DFT results

Task: estimate the PBEsol result for Nb2C (niobium subcarbide) (P-3m1) (+2.4% equibiaxial strain in (10-10)).
Answer: D(E) averaged from about 0.2 eV below to about 0.2 eV above E_F 0.428 states/eV per atom, average v_F 4.857 10⁵ m/s, strain energy per atom 14.18 meV atom⁻¹ and average in-plane stress (tensile positive) 7.025 GPa

Q: What does PBEsol give for BaFeRhP2 (I-4m2) (+1% uniaxial strain along [001], other dimensions held)?
A: The min. optical phonon freq. at Γ (imag. as negative) is 86.70 cm-1.

Task: estimate the PBEsol result for TlKF2 (R-3m) (remark: doubtful).
Answer: electron band mass 0.62 m_e

Task: estimate the HSE12s result for Hf2Zr2C (P-3m1).
Answer: mean atomic volume 19.4 Å³/atom

Q: What does PBEsol give for K2NaLiSSe (Pmm2) (-0.5% biaxial strain in the (100) plane)?
A: The min. optical phonon freq. at Γ (imag. as negative) is 79.85 cm-1, the direction-averaged optical dielectric constant is 3.833 and the directionally averaged long-wavelength refractive index is 1.958.

Task: estimate the HISS result for F1 In1 O3 Se1 (P2_1/m).
Answer: calculated minimum direct band gap 5.930 eV

Q: What does rev-vdW-DF2 give for C1 Hf1 Se1 Zr1 (P6_3mc) (constrained to the HfZrCS lattice)?
A: The D(E) averaged from about 0.2 eV below to about 0.2 eV above E_F is 0.173 states/eV per atom.

Q: What does r2SCAN give for Ag2 Ba1 F8 Ti1 (P2/m) (+0.75% equibiaxial strain in (100))?
A: The strain energy per atom is 0.457 meV atom⁻¹ and the average in-plane stress (tensile positive) is 0.610 GPa.

Task: estimate the r²SCAN+D4 result for Sr2AgAuBi2 (Cm) (remark: doubtful: it includes the strain energy of another functional's geometry).
Answer: formation energy from the elements -0.76 eV/atom

Q: What does r²SCAN+rVV10 give for Co2 Ga3 Mn1 (P4/mmm) ((110)-plane biaxial strain: -3.6%, cell clamped out of plane)?
A: The D(E) averaged from about 0.2 eV below to about 0.2 eV above E_F is 0.349 states/eV per atom, the spin polarisation near the Fermi level is -9.93 %, the max. atomic spin moment m_s is 2.841 Bohr magnetons, the strain energy per atom is 37.26 meV atom⁻¹ and the average in-plane stress (tensile positive) is -15.07 GPa.

Q: What does WC give for HfCuIn (P63mc)?
A: The formation energy from the elements is -0.16 eV/atom.

Task: estimate the PET-OMAD-S (machine-learned potential) result for Ag1 Pd2 Pt2 Sr1 (Imm2).
Answer: formation energy from the elements -0.36 eV/atom

Task: estimate the LDA result for Lu1 Mg2 Sr1 (P4/mmm).
Answer: mean atomic volume 28.1 Å³/atom

Task: estimate the LDA result for Pt1 S3 Se3 Sn2 (P3m1) (ε_[0001] = +1.2%, uniaxial) (remark: doubtful: it relaxed to a cell whose proportions differ from the given one's by over 8%).
Answer: mean atomic volume 21.5 Å³/atom

Q: What does r²SCAN+SOC give for Au2 Sn1 Sr1 Zn1 (I-4m2)?
A: The formation energy from the elements is -0.57 eV/atom.

Task: estimate the PBEsol result for Lu2O2Te (P-3m1) (+1% biaxial strain in the (10-10) plane).
Answer: mean atomic volume 17.6 Å³/atom